DFT results

BaPbV<sub>2</sub>O<sub>7</sub> (P2<sub>1</sub>) by r2SCAN+rVV10 => net spin moment 0.0 μB/atom
K<sub>2</sub>PtS<sub>2</sub> (Immm) by the Bethe-Salpeter equation (on r2SCAN's bands) => E<sub>b</sub>^BSE (lowest singlet exciton) 0.956 eV, energy offset ΔE of the lowest optically bright exciton from the lowest singlet state 593 meV, splitting between the lowest singlet and the first non-dark singlet 588 meV, total oscillator strength of the first bright excitonic transition 0.17 per nm³, lowest bright exciton oscillator strength for optimally polarised light 0.5 per nm³, exciton singlet–triplet splitting 326.7 meV
norbergite-type Al<sub>3</sub>BO<sub>6</sub> by DFT (r2SCAN) => computed energy band gap 6.5 eV
CoMn<sub>5</sub>N<sub>4</sub> (P4/mmm) by DFT (r2SCAN) => enthalpy of formation -0.5 eV/atom
ordered CdIn<sub>3</sub>SnAs<sub>0.5</sub>P<sub>4.5</sub> (P2) by r2SCAN+rVV10 => Debye sound velocity 2.84 km s⁻¹, fastest elastic wave speed in any crystal direction 5.09 km s⁻¹, slowest speed of sound in any crystal direction 2.04 km s⁻¹, polycrystalline acoustic impedance 23.3 MRayl, Cahill minimum thermal conductivity κ<sub>min</sub> at 300 K 0.59 W/m·K
LiSr(CN<sub>2</sub>)(OCN) (Cmcm) by DFT (r2SCAN) => crystal density 2.47 g cm⁻³, energy relative to competing phases 78 meV per atom, cohesive energy 5.48 eV/atom
CsPrGaPS<sub>2</sub> (Cmcm) by r2SCAN+rVV10 (remark: 4f levels left out) => computed energy band gap 1.6 eV
ZnMoN<sub>2</sub> (P6<sub>3</sub>/mmc), temperature: 300 by Boltzmann equation in PET-MAD, on a structure that the potential relaxed and DFT didn't => κ<sub>C</sub>/(κ<sub>P</sub> + κ<sub>C</sub>) at 300 K (phonon BTE, ML potential) 0.88 %, Γ<sub>4ph</sub>/Γ<sub>total</sub> of heat-carrying modes (300 K, BTE, ML potential) 15.7 %, Λ<sub>50</sub> at 300 K (phonon BTE, MLIP) 21.3 nm, κ<sub>ph</sub>(300 K) along a from Boltzmann transport with a machine-learned force field 27.34 W/m·K, κ<sub>ph</sub>,b (300 K, MLIP + BTE) 27.34 W/m·K, lattice thermal conductivity along [001] at 300 K obtained by solving the BTE with MLIP force constants 8.59 W/m·K